Simulation summary

[r²SCAN, with independent particles] BaSrMo2O6 (Fm-3m): film k at 365 nm = 0.08, film RI at 365 nm = 1.86
[r²SCAN, with independent particles] Ir5Mn3 (Cmmm, orthorhombic): film k at 365 nm = 4.32, film RI at 365 nm = 2.53
[r²SCAN, with independent particles] Mn2Pt5Ga (Pbam): film k at 365 nm = 2.82, film RI at 365 nm = 2.37
[r²SCAN, with independent particles] Cs2Cr3Te6 (C2/m): film k at 365 nm = 1.31, film RI at 365 nm = 2.61
[r²SCAN, with independent particles] Cr2AgSe4 (Fd-3m, cubic): film k at 365 nm = 1.69, film RI at 365 nm = 2.87
[r²SCAN, with independent particles] La4GaSi3 (Pmm2): film k at 365 nm = 2.58, film RI at 365 nm = 2.62
[r²SCAN, with independent particles] Hf2AcN3 (Immm, orthorhombic): film k at 365 nm = 1.13, film RI at 365 nm = 2.27
[r²SCAN, with independent particles] TmSc2Bi (P4/mmm): film k at 365 nm = 2.35, film RI at 365 nm = 2.86
[r²SCAN+rVV10, with independent particles] Sn4In3Pd (I4/mmm, tetragonal): film k at 365 nm = 4.05, film RI at 365 nm = 0.95
[r²SCAN, with independent particles] Pb7Tl4Ba3 (C2/m, monoclinic): film k at 365 nm = 3.28, film RI at 365 nm = 1.65
[r²SCAN, with independent particles] TaNb2C3 (C2/m): film k at 365 nm = 1.47, film RI at 365 nm = 3.15
[r²SCAN, with independent particles] Y4AsS2 (Cmcm): film k at 365 nm = 1.42, film RI at 365 nm = 2.17
[r²SCAN, with independent particles] SnMoO2 (C2/m): film k at 365 nm = 1.73, film RI at 365 nm = 1.57
[r²SCAN, with independent particles] Nb4TaC5 (I4/m, tetragonal): film k at 365 nm = 1.57, film RI at 365 nm = 3.36
[r²SCAN+rVV10 with the gap of HSE06, with independent particles] BeCdSn2As4 (I-4): film k at 365 nm = 1.53, film RI at 365 nm = 3.71
[r²SCAN, with independent particles] HfZr2Ir3 (Immm): film k at 365 nm = 2.35, film RI at 365 nm = 3.27
[r²SCAN, with independent particles] AuPd2Hf2 (Cmcm, orthorhombic): film k at 365 nm = 1.86, film RI at 365 nm = 3.23
[r²SCAN, with independent particles] ZnSmSb2 (C222_1, orthorhombic): film k at 365 nm = 2.70, film RI at 365 nm = 2.86
[r²SCAN, with independent particles] MnHfGe (P-62m, hexagonal): film k at 365 nm = 2.27, film RI at 365 nm = 2.77
[r²SCAN with the gap of HSE06, with independent particles] Nb3CaO6 (Immm, orthorhombic): film k at 365 nm = 1.07, film RI at 365 nm = 2.26
[r²SCAN, with independent particles] Ru3Sc3Pa (R-3, rhombohedral): film k at 365 nm = 3.12, film RI at 365 nm = 2.90
[r²SCAN+U with the gap of HSE06, with independent particles] TiGdNaO4 (Pbcm, orthorhombic): film k at 365 nm = 0.00, film RI at 365 nm = 2.15
[r²SCAN, with independent particles] Al7Cu16Er6 (Fm-3m, cubic): film k at 365 nm = 2.25, film RI at 365 nm = 2.03
[r²SCAN, with independent particles] Heusler GaNbNi2 (Fm-3m, cubic): film k at 365 nm = 3.54, film RI at 365 nm = 3.86
[r²SCAN, with independent particles] InZr2N MAX phase: film k at 365 nm = 2.40, film RI at 365 nm = 2.17
[r²SCAN, with independent particles] GaZr3O (Cmcm, orthorhombic): film k at 365 nm = 2.39, film RI at 365 nm = 2.46
[r²SCAN with the gap of HSE06, with independent particles] AlGeO3 (R-3, rhombohedral): film k at 365 nm = 0.07, film RI at 365 nm = 2.05
[r²SCAN, with independent particles] GaHo4S3 (Pm-3m, cubic): film k at 365 nm = 1.46, film RI at 365 nm = 1.86
[r²SCAN, with independent particles] Sc3Ni4Ge4 (Immm): film k at 365 nm = 2.28, film RI at 365 nm = 2.42
[r²SCAN, with independent particles] HfZn (Pm-3m): film k at 365 nm = 2.57, film RI at 365 nm = 2.23
[r²SCAN+U with the gap of HSE06, with independent particles] MoFeLaCaO6 (Pc, monoclinic): film k at 365 nm = 0.21, film RI at 365 nm = 2.45
[r²SCAN, with independent particles] Pd2ZrIn (Fm-3m): film k at 365 nm = 2.28, film RI at 365 nm = 3.24